Computed values

C [R$\bar{3}$m, No. 166], -1% biaxial strain in the (0001) plane / LDA / wavenumber of the lowest-lying optical phonon at the Brillouin zone centre (negative if imaginary) 13.09 cm-1
AuAgTe4 [P2/c], +0.75% uniaxial strain along [010] / r2SCAN / wavenumber of the lowest-lying optical phonon at the Brillouin zone centre (negative if imaginary) 42.19 cm-1
Ga$_{2}$CS [P3m1, No. 156] / PBE / wavenumber of the lowest-lying optical phonon at the Brillouin zone centre (negative if imaginary) 98.55 cm-1
Cu3N [Pm-3m], -2.4% uniaxial strain along [001] / PET-MAD-S 1.6 (machine-learned potential) / wavenumber of the lowest-lying optical phonon at the Brillouin zone centre (negative if imaginary) 48.86 cm-1
Sn$_{2}$CGe [P$\bar{4}$m2, No. 115] / PET-OMAD-S (machine-learned potential) / wavenumber of the lowest-lying optical phonon at the Brillouin zone centre (negative if imaginary) 79.88 cm-1
TaVCN [P31m] / PET-OMAD-S (machine-learned potential) / wavenumber of the lowest-lying optical phonon at the Brillouin zone centre (negative if imaginary) 160.9 cm-1
antifluorite Li2Te [Fm-3m], +2.25% uniaxial strain along [001] / rSCAN / wavenumber of the lowest-lying optical phonon at the Brillouin zone centre (negative if imaginary) 241.4 cm-1
Hg$_{4}$Zn$_{4}$S$_{7}$Se [P3m1, No. 156], -4.5% uniaxial strain along [0001], other dimensions held / Stillinger-Weber (force field) / wavenumber of the lowest-lying optical phonon at the Brillouin zone centre (negative if imaginary) 26.51 cm-1
TiCu [P-6m2] / BLYP / wavenumber of the lowest-lying optical phonon at the Brillouin zone centre (negative if imaginary) 104.5 cm-1
NbP [I41md] / optB88-vdW / wavenumber of the lowest-lying optical phonon at the Brillouin zone centre (negative if imaginary) 174.6 cm-1
CoRuCu$_{4}$ [R$\bar{3}$m, No. 166] / MACE-MPA-0 (machine-learned potential) / wavenumber of the lowest-lying optical phonon at the Brillouin zone centre (negative if imaginary) 86.51 cm-1
CdYPd [P$\bar{6}$2m, No. 189] / PBEsol / wavenumber of the lowest-lying optical phonon at the Brillouin zone centre (negative if imaginary) 69.03 cm-1
LiInTe$_{2}$ [P3m1, No. 156], +2.25% biaxial strain in the (0001) plane, other dimensions held / PET-MAD-S 1.6 (machine-learned potential) / wavenumber of the lowest-lying optical phonon at the Brillouin zone centre (negative if imaginary) 35.58 cm-1
Si3Ge5 [Pmm2], -1.5% biaxial strain in the (100) plane / GFN1-xTB (tight binding) / wavenumber of the lowest-lying optical phonon at the Brillouin zone centre (negative if imaginary) 65.14 cm-1
wurtzite GaAs [P6$_{3}$mc, No. 186], -1.5% biaxial strain in the (0001) plane / MACE-MPA-0 (machine-learned potential) / wavenumber of the lowest-lying optical phonon at the Brillouin zone centre (negative if imaginary) 66.65 cm-1
Ga$_{2}$SbF [R$\bar{3}$m, No. 166] / PET-MAD-S 1.6 (machine-learned potential) / wavenumber of the lowest-lying optical phonon at the Brillouin zone centre (negative if imaginary) -147.5 cm-1
Zn$_{2}$WGeO$_{6}$ [R3, No. 146] / PET-OMAD-S (machine-learned potential) / wavenumber of the lowest-lying optical phonon at the Brillouin zone centre (negative if imaginary) 64.37 cm-1
HfZrS2Se2 [Pm], +0.8% uniaxial strain along [010] / PET-OMat-S+D3(BJ) (machine-learned potential) / wavenumber of the lowest-lying optical phonon at the Brillouin zone centre (negative if imaginary) 68.00 cm-1
Cd$_{2}$Zn$_{2}$S$_{3}$Se [R3m, No. 160] / Stillinger-Weber (force field) / wavenumber of the lowest-lying optical phonon at the Brillouin zone centre (negative if imaginary) 30.98 cm-1
CdI2-type MgI$_{2}$, -0.8% biaxial strain in the (0001) plane / rVV10 / wavenumber of the lowest-lying optical phonon at the Brillouin zone centre (negative if imaginary) 63.48 cm-1
GeSi$_{2}$ [P$\bar{3}$m1, No. 164], +2% biaxial strain in the (0001) plane, other dimensions held / LDA / wavenumber of the lowest-lying optical phonon at the Brillouin zone centre (negative if imaginary) 75.85 cm-1
Hf$_{4}$In$_{2}$BO [P$\bar{3}$m1, No. 164] / PET-OMat-S (machine-learned potential) / wavenumber of the lowest-lying optical phonon at the Brillouin zone centre (negative if imaginary) 41.40 cm-1
Ga$_{6}$As [R$\bar{3}$m, No. 166] / PBE / wavenumber of the lowest-lying optical phonon at the Brillouin zone centre (negative if imaginary) 42.76 cm-1
In$_{3}$GaSb$_{2}$P$_{2}$ [Cmm2, No. 35], at 3 GPa / PBEsol / wavenumber of the lowest-lying optical phonon at the Brillouin zone centre (negative if imaginary) 38.23 cm-1